Calculated properties

When orthorhombic Pd2RhS4 in No. 74 is calculated with r²SCAN, the imaginary part of the interband dielectric function at 0.5 eV is 22, the imaginary part of the interband dielectric function at 0.75 eV is 20, the imaginary part of the interband dielectric function at 1 eV is 22, the imaginary part of the interband dielectric function at 1.25 eV is 25, the imaginary part of the interband dielectric function at 1.5 eV is 20 and the imaginary part of the interband dielectric function at 2 eV is 16.
When rhombohedral Mn2AsTe2 in No. 166 is calculated with r2SCAN+rVV10, the imaginary part of the interband dielectric function at 3 eV is 8.3 and the imaginary part of the interband dielectric function at 5 eV is 7.1.
We ran r²SCAN on monoclinic La3Rh4Ga4 in No. 12 and found that its imaginary part of the interband dielectric function at 0.5 eV is 79, its imaginary part of the interband dielectric function at 0.75 eV is 61, its imaginary part of the interband dielectric function at 1 eV is 36, its imaginary part of the interband dielectric function at 1.25 eV is 30, its imaginary part of the interband dielectric function at 1.5 eV is 23 and its imaginary part of the interband dielectric function at 2 eV is 16.
We ran r²SCAN on tetragonal VWFe2 in No. 123 and found that its imaginary part of the interband dielectric function at 3 eV is 21 and its imaginary part of the interband dielectric function at 5 eV is 11.
We ran r²SCAN on monoclinic PtAg4 in No. 12 and found that its imaginary part of the interband dielectric function at 0.5 eV is 52, its imaginary part of the interband dielectric function at 0.75 eV is 33, its imaginary part of the interband dielectric function at 1 eV is 15, its imaginary part of the interband dielectric function at 1.25 eV is 13, its imaginary part of the interband dielectric function at 1.5 eV is 14 and its imaginary part of the interband dielectric function at 2 eV is 12.
We ran r²SCAN on cubic plutonium monoarsenide in No. 221 and found that its imaginary part of the interband dielectric function at 3 eV is 8.3 and its imaginary part of the interband dielectric function at 5 eV is 12.
We ran r²SCAN on hexagonal LaNiSn in No. 189 and found that its imaginary part of the interband dielectric function at 3 eV is 17 and its imaginary part of the interband dielectric function at 5 eV is 7.7.
We ran r²SCAN on tetragonal ZrIr4Zn2Ga in No. 123 and found that its imaginary part of the interband dielectric function at 0.5 eV is 23, its imaginary part of the interband dielectric function at 0.75 eV is 17, its imaginary part of the interband dielectric function at 1 eV is 15, its imaginary part of the interband dielectric function at 1.25 eV is 16, its imaginary part of the interband dielectric function at 1.5 eV is 18 and its imaginary part of the interband dielectric function at 2 eV is 16.